Computed values

Crystal & Space group & Case & Theory & Remark & Result \\
\hline
Ca₂V₃O₈ & #12 & ion: O, by: vacancy, directions: 1 & a search for hops corrected in HSE06 (with a learned potential, which alone relaxed some or all structures) & here with no correction for the supercell's size & V_O hopping barrier E_mig for the easiest percolating pathway at the HSE06 level 0.35 eV \\
CrFe₁₁Si₄ & #99 & - & r2SCAN & the magnetic order is undecided & net magnetic moment μ 0.00 μ_B/atom \\
Mg2BiN & P63/mmc & (0001) surface & r2SCAN & on the Mg side of (0001), nearest to Mg & Ea(H₂(g) dissociative adsorption, r2SCAN) 1.016 eV; r2SCAN transition-state energy for H₂ dissociation 1.02 eV \\
(110)-oriented Ba₃CrO₆ surface & #36 & - & band alignment (HSE06, as a correction to r2SCAN) & - & E_CBM − E_CBM(InP) at the HSE06 level 1.78 eV; HSE06 valence band offset (hole barrier) from InP -1.28 eV; lower of the electron and hole barriers from InP (HSE06, most stable facet) -1.28 eV \\
ThRu2B2 & Fddd & (110) surface & PBEsol & - & workfunction 4.51 eV \\
Ta₅Nb₂W₅ & #12 & - & r2SCAN & - & calculated band gap 0.00 eV \\
Ta2Ir3B5 & Imm2 & (121) surface & r2SCAN & - & surface energy per unit area 2.72 J m-2 \\
SrMg₂O₃ & #71 & interstitial Be atom & r2SCAN, against HSE06's band edges & - & defect donor level below the conduction band edge 0.27 eV; deepest defect transition level, from the nearer of the VBM and CBM 0.61 eV \\
FeCoAl2 & P4/mmm & - & r2SCAN & - & V/N 11.7 A^3/atom \\
YTa3O9 & P21/m & - & an optimally tuned hybrid with spin-orbit coupling & - & calculated band gap 5.34 eV \\
BaCr₂O₄ & #59 & neutral Cr vacancy & r2SCAN & - & change in net magnetic moment per vacancy 4 μB \\
scheelite GdNbO₄ & - & - & r2SCAN & - & net magnetic moment μ 0.00 μ_B/atom \\